Simulation summary

Crystal	Symmetry	System	Method	Remark	Result
hydroxylated monoclinic HfO2(-111) surface (2.3 terminal OH/nm², 2.3 bridging OH/nm²)	-	adsorbed product of the step O-H* + Mo(NtBu)2(NMe2)2 → O-Mo(NtBu)2(NMe2)* + HNMe2, adsorbate coverage of 0.76 per nm²	r2SCAN on r2SCAN+rVV10 geometries	the product may have lower forms	shift of the vacuum level by the adsorbate (relative to the adsorbate-free surface) -0.82 eV
epitaxial Os film lattice-matched in plane to bare cubic TaN(100)	-	-	r2SCAN+rVV10	-	biaxial misfit strain (positive if stretched) (against bcc (100) at the same volume per atom) 2.4 %
manganese on the Ru sublattice at the Σ3 (112)[1-10] symmetric tilt grain boundary in RuAl with the CsCl structure	-	solute coverage 1.15 atoms/nm²	r2SCAN	-	shortest Mn-Ru distance 2.53 Å; shortest Mn-Al distance 2.60 Å; Bader charge of the Mn solute 0.28 e; expansion normal to the boundary, relative to the clean one 0.00 Å; magnetic moment of the Mn solute 3.45 μB
β-Si3N4(0001) with 6.0 NH2 and 6.0 NH per nm²	-	reaction Hf-N-H* + SiH2I2 → Hf-N-SiH2I* + HI (next cycle's ligand exchange; following N-H* + HfCl4 → N-HfCl3* + HCl and then N-HfCl3* + NH3 → N-HfCl2(NH2)* + HCl and then N-HfCl2(NH2)* + NH3 → N-HfCl(NH2)2* + HCl and then N-HfCl(NH2)2* + NH3 → N-Hf(NH2)3* + HCl; the grafted Hf is bonded to one N and two NH2 of the surface), 1.50 nm² cell	rev-vdW-DF2//r2SCAN+rVV10	r2SCAN+rVV10 missed its lab check on barriers; a higher saddle may lie on the way	activation barrier (from the adsorbed state) 1.47 eV; transition-state energy (relative to the separated reactants) -0.27 eV; reverse barrier (from the adsorbed products) 1.88 eV; overall barrier (largest rise from any state to a later one, desorption included) 1.80 eV
α-quartz silica	-	C_i, charge +1, spin 1/2, about C1 symmetry, nucleus: Si with 3 O at 1.58 to 1.59 Å and 1 C at 2.00 Å, 2.64 Å from the atom with the most spin	DD-PBE0 on HSE06 geometries	a lower, rearranged state exists	net spin on the atom (in its Voronoi cell) 0.097 electrons
slab model of the monoclinic Hf0.5Zr0.5O2 (110) surface (P21/c, free-standing, 6 cation layers)	-	Hf/Zr/Hf/Zr plane sequence, bare faces	r2SCAN+rVV10	not checked against measurements; the k-mesh can miss a band edge	ionisation energy (mean of both faces) 6.00 eV; electron affinity (mean of both faces) 1.83 eV; theoretical band gap (counting any surface states) 4.18 eV
gallium nitride	P6_3mc	Mg interstitial at the a+c mixed threading dislocation core, 1/3⟨11-23⟩ dislocation on (1-100), line parallel to [0001], energetically preferred core among those found, defect–defect distance along the line 10.4 Å	HSE06 on r2SCAN geometries	not checked against measurements	most stable charge state (at the core, Fermi level at mid-gap) 0.00 e; most stable charge state (in the bulk, Fermi level at mid-gap) 2 e; transition level above the bulk valence band (+2/0, at the core) 1.48 eV
bare Ru(0001) versus amorphous SiO2 with 4.1 OH per nm²	-	initial uptake of (ethylcyclopentadienyl)(pyrrolyl)ruthenium after the inhibitor acetylacetone (enol) (100 Pa; a layer with a one-molecule gap in each cell wherever it stays), precursor at 10 Pa	transition-state theory on r2SCAN+rVV10 (no better than guessing on published processes)	this method missed its lab check on sticking probabilities; first steps on ideal surfaces, not a film's selectivity; one patch of a glass that a learned potential made; the limits are for a further step that takes 1 s or no time; the slab has a lower form; this approach missed its lab check on selectivity; uptake on Ru(0001) is rough; uptake on SiO2 is rough	lower limit of log10 of the uptake rate on Ru(0001) over that on SiO2 (150 °C) -1.5; lower limit of log10 of the uptake rate on Ru(0001) over that on SiO2 (250 °C) 1.3; lower limit of log10 of the uptake rate on Ru(0001) over that on SiO2 (350 °C) -1.6; upper limit of log10 of the uptake rate on Ru(0001) over that on SiO2 (150 °C) 7.1; upper limit of log10 of the uptake rate on Ru(0001) over that on SiO2 (250 °C) 5.8; upper limit of log10 of the uptake rate on Ru(0001) over that on SiO2 (350 °C) 4.9
polar orthorhombic Hf0.5Zr0.5O2(111) thin film (space group Pca2_1) with iridium (111) top and bottom electrodes shorted together	-	8-cation-layer film, cation-ordered, fcc Ir electrodes strained to the film's lattice, monodomain, sharp interfaces, polarization referenced to the cubic fluorite phase	TASK on r2SCAN+rVV10 geometries	the same calculation in HSE06 missed its lab check	electron barrier (interface that the polarization points away from) 2.58 eV; electron barrier (interface that the polarization points toward) 2.72 eV; hole barrier (interface that the polarization points away from) 2.73 eV; hole barrier (interface that the polarization points toward) 2.59 eV
reactant complex of the gas-phase abstraction Ru(EtCp)2 + CH3 → Ru(cyclo[C(CH2CH2)CHCHCHCH])(EtCp) + CH4	-	doublet spin state	ωB97X-D3(BJ)	-	C-H distance (bond that the reaction breaks) 1.10 Å; C-H Mayer bond order (bond that the reaction breaks) 0.97; C-H distance (bond that the reaction forms) 3.52 Å; C-H Mayer bond order (bond that the reaction forms) 0.00
the aqueous cleavage of the Ge-Ge bond of GeH(GeH3)F-GeH3 (a cluster model of germanium) by water	-	3 further explicit waters, in pure water, associative path	PBE0-D3(BJ)/SMD//B3LYP-D4	this method missed its lab check	Gibbs energy of the reactant complex relative to the separated reactants (25 °C) 19.0 kJ/mol; Gibbs energy of the first intermediate relative to the separated reactants (adduct, 25 °C) 20.5 kJ/mol; Gibbs energy of the second transition state relative to the separated reactants (Ge-Ge breaks and H transfer, 25 °C) 136.0 kJ/mol; Gibbs energy of the second intermediate relative to the separated reactants (with the bond broken and a new group on the center, 25 °C) 133.1 kJ/mol; Gibbs energy of the product complex relative to the separated reactants (25 °C) 24.1 kJ/mol
gaseous InClBr2	-	name: dibromochloroindium	ωB97X-D3(BJ)	-	In-Cl distance 2.290 Å; In-Br distance (center to ligand) 2.414 Å; Br-In-Br angle 121 degrees; Br-In-Cl angle 119 degrees
reaction Al(N(CH3)2)* → Al* + N(CH3)2* on Al-terminated θ-CuAl2(001)	-	-	rev-vdW-DF2	this method missed its lab check	activation barrier from the adsorbed reactant 0.58 eV
reaction SiF3-Si(SiH3)3 + OH⁻ (Si-Si cleavage, aqueous, Si cluster model)	-	associative pathway, 3 additional explicit waters, etchant concentration 1 mol/L	r2SCAN-D4/SMD//B3LYP-D4	this method missed its lab check	Gibbs energy of the product complex relative to the separated reactants (25 °C) -157.9 kJ/mol
In3AlAs4	P-43m	Sn_In, chemically ordered alloy	HSE06	this method missed its lab check	highest stable charge 1 e; lowest stable charge 0.00 e
gaseous NCO	-	name: the neutral radical of the isocyanato ligand	ωB97M-V//ωB97X-D3(BJ)	-	N 2p share of the extra electron's orbital in the relaxed anion 53 %; O 2p share of the extra electron's orbital in the relaxed anion 39 %; C 2p share of the extra electron's orbital in the relaxed anion 6 %; root-mean-square radius of the extra electron's orbital in the relaxed anion 1.5 Å